Computed values

[BLYP] RhPd5 (Cmmm): density of states within about 0.2 eV of the Fermi energy = 2.061 states/eV per atom
[MS0] Hf4CN3 (Cmmm), on the lattice of Ti4CN3: density of states within about 0.2 eV of the Fermi energy = 0.215 states/eV per atom
[GGA-PBEsol] CdAg3 (P63/mmc): density of states within about 0.2 eV of the Fermi energy = 0.252 states/eV per atom
[WC] TiC (P63/mmc), at 6 GPa: density of states within about 0.2 eV of the Fermi energy = 0.254 states/eV per atom, Fermi velocity averaged over the Fermi surface = 4.367 10⁵ m/s
[HSE] Ni3Sn4 (C2/m), +4.5% shear strain between [001] and [010]: density of states within about 0.2 eV of the Fermi energy = 0.312 states/eV per atom
[optPBE-vdW] CuAgIrBr6 (R3), +2.4% biaxial strain in the (0001) plane, other dimensions held: density of states within about 0.2 eV of the Fermi energy = 0.926 states/eV per atom
[revTPSS] UWN4 (P4/mmm), +1.5% biaxial strain in the (001) plane: density of states within about 0.2 eV of the Fermi energy = 0.462 states/eV per atom
[GGA-PBEsol] USb (Pm-3m): density of states within about 0.2 eV of the Fermi energy = 2.452 states/eV per atom, Fermi velocity averaged over the Fermi surface = 1.188 10⁵ m/s, spin polarisation near the Fermi level = 82.26 %, Hill shear modulus = 30.67 GPa, VRH Young's modulus = 82.98 GPa, highest spin magnetic moment among all atomic sites = 2.321 Bohr magnetons [lab value: USb (rock-salt, Fm-3m): ordered moment = 2.82 μB (for U, neutron scattering)]
[GGA-PBEsol] TiWNiAl5 (P2), +1.5% uniaxial strain along [010]: density of states within about 0.2 eV of the Fermi energy = 0.617 states/eV per atom, strain-induced change in total energy = 2.729 meV atom⁻¹, longitudinal stress in uniaxial tension (+) or compression (−) = 4.092 GPa
[TM] Sc2NiAg (P4/mmm): density of states within about 0.2 eV of the Fermi energy = 0.716 states/eV per atom, Fermi velocity averaged over the Fermi surface = 4.959 10⁵ m/s
[HSE] Ta4VMn5 (P4/mmm): density of states within about 0.2 eV of the Fermi energy = 0.182 states/eV per atom
[r²SCAN] Pt2AuSn4 (R-3m), +3% biaxial strain in the (0001) plane, other dimensions held: density of states within about 0.2 eV of the Fermi energy = 0.335 states/eV per atom, strain-induced change in total energy = 26.51 meV atom⁻¹, mean in-plane stress (negative in compression) = 5.902 GPa